An Al(Hf)-Y(Hf) pair in hafnium zirconium oxide (HfZrO₄) (Pc) (polar orthorhombic phase, Hf and Zr in alternate (001) planes, charge -2, atom: Y with 7 O at 2.16 to 2.45 Å, part of the defect) was studied in PBEsol ΔSCF on r²SCAN geometries (remark: such values missed their lab check, which had only other elements), where its Y 3d binding energy minus that of yttrium substituting for hafnium in charge state -1 equals -0.05 eV.
Within PBEsol ΔSCF on r²SCAN geometries, Y on Sn's site next to Y on Sn's site in alpha-SnO (P4/nmm) (charge 0, atom: Y with 5 O at 2.10 to 2.26 Å, part of the defect) (remark: such values missed their lab check, which had only other elements; less sure, as charge may have moved towards the hole) is found to have an Y 3d binding energy minus that of yttrium substituting for tin in charge state +1 of -0.85 eV.
Ti on Zr's site next to Y on Zr's site in monoclinic ZrO2 (P21/c) (charge -1, atom: Y with 7 O at 2.17 to 2.36 Å, part of the defect) was studied in HSE06 ΔSCF on r²SCAN geometries (remark: such values missed their lab check, which had only other elements), where its Y 3d binding energy minus that of yttrium substituting for zirconium in charge state -1 equals 0.21 eV.